{"formula": "wurtzite GaN", "sg": "P63mc", "case": "Cd on Ga's site next to S on N's site, charge +1, spin 1/2, about C1 symmetry, nucleus: Ga with 4 N at 1.92 to 1.96 Å, 5.21 Å from the atom with the most spin", "xc": "PBEsol on HSE06 geometries", "remark": "the isotropic part lacks core polarization", "A_iso(⁶⁹Ga) [MHz]": -20.5, "dipolar hyperfine coupling T(⁶⁹Ga) (A∥ = A_iso + 2T) [MHz]": 2.53}
{"formula": "beta-Ga2O3", "sg": "C2/m", "case": "Se on O's site, charge +3, spin 1/2, on the O site with 3 Ga at a mean 1.91 Å, about C1 symmetry, nucleus: Ga with 5 O at 1.88 to 2.02 Å and 1 Se at 2.89 Å, 2.89 Å from the atom with the most spin", "xc": "DD-PBE0 on HSE06 geometries", "remark": "this charge is never the stable one; the isotropic part lacks core polarization", "A_iso(⁶⁹Ga) [MHz]": -17.5, "dipolar hyperfine coupling T(⁶⁹Ga) (A∥ = A_iso + 2T) [MHz]": 1.14}
{"formula": "zincblende GaP", "sg": "F-43m, no. 216", "case": "nearest-neighbor O_P–V_Ga pair, charge -1, spin 1/2, about C1 symmetry, nucleus: Ga with 4 P at 2.36 to 2.41 Å, 5.58 Å from the atom with the most spin", "xc": "DFT-HSE06", "remark": "the isotropic part lacks core polarization", "A_iso(⁶⁹Ga) [MHz]": 41.9, "dipolar hyperfine coupling T(⁶⁹Ga) (A∥ = A_iso + 2T) [MHz]": 9.19}
{"formula": "cubic GaAs", "case": "nearest-neighbor O_As–Te_As pair, charge +1, spin 1/2, about C1 symmetry, nucleus: Ga with 4 As at 2.45 Å, 4.05 Å from the atom with the most spin, the lower in isotropic coupling's size of 2 such", "xc": "r2SCAN on HSE06 geometries", "remark": "this charge is never the stable one; the isotropic part lacks core polarization; in a test radical the isotropic part was over 25% off the all-electron value", "A_iso(⁶⁹Ga) [MHz]": 121, "dipolar hyperfine coupling T(⁶⁹Ga) (A∥ = A_iso + 2T) [MHz]": 5.78}
{"formula": "monoclinic indium gallium zinc oxide InGaZnO4", "sg": "P2/m, no. 10", "case": "W_Ga defect, Ga and Zn ordered in rows, charge +2, spin 1/2, about Cs symmetry, nucleus: Ga with 5 O at 1.85 to 2.14 Å, 3.4 Å from the atom with the most spin, mean of 2 alike", "xc": "DFT-HSE06", "remark": "sensitive to the k-mesh; the isotropic part lacks core polarization", "A_iso(⁶⁹Ga) [MHz]": 17.2, "dipolar hyperfine coupling T(⁶⁹Ga) (A∥ = A_iso + 2T) [MHz]": 0.77}
{"formula": "wurtzite AlN", "sg": "P6_3mc, no. 186", "case": "nearest-neighbor Ga_Al–H_i pair, charge 0, spin 1/2, about Cs symmetry, nucleus: Ga with 4 N at 1.94 to 1.95 Å, part of the defect, 2.46 Å from the atom with the most spin", "xc": "r2SCAN on HSE06 geometries", "remark": "this charge is never the stable one; the isotropic part lacks core polarization; in a test radical the isotropic part was over 25% off the all-electron value", "A_iso(⁶⁹Ga) [MHz]": 20.5, "dipolar hyperfine coupling T(⁶⁹Ga) (A∥ = A_iso + 2T) [MHz]": 1.38}
{"formula": "α-quartz SiO2", "sg": "P3221", "case": "Ga on Si's site next to S on O's site, charge +2, spin 1/2, about C1 symmetry, nucleus: Ga with 4 O at 1.74 to 2.01 Å, part of the defect, 3.6 Å from the atom with the most spin", "xc": "DD-PBE0 on HSE06 geometries", "remark": "the isotropic part lacks core polarization", "A_iso(⁶⁹Ga) [MHz]": -4.28, "dipolar hyperfine coupling T(⁶⁹Ga) (A∥ = A_iso + 2T) [MHz]": 0.51}
{"formula": "4H-SiC", "sg": "P6_3mc, no. 186", "case": "nearest-neighbor Ga_Si–S_C pair, 4H polytype, charge 0, spin 1/2, on the hexagonal site of C and the hexagonal site of Si, about C1 symmetry, nucleus: Ga with 3 C at 1.94 to 1.95 Å and 1 S at 2.28 Å, part of the defect, 3.63 Å from the atom with the most spin", "xc": "DFT-HSE06", "remark": "may not be the lowest state of this charge; the cell is far too small for this state; sensitive to the k-mesh; rough, as it's sensitive to the k-mesh; the isotropic part lacks core polarization", "A_iso(⁶⁹Ga) [MHz]": 4.23, "dipolar hyperfine coupling T(⁶⁹Ga) (A∥ = A_iso + 2T) [MHz]": -0.19}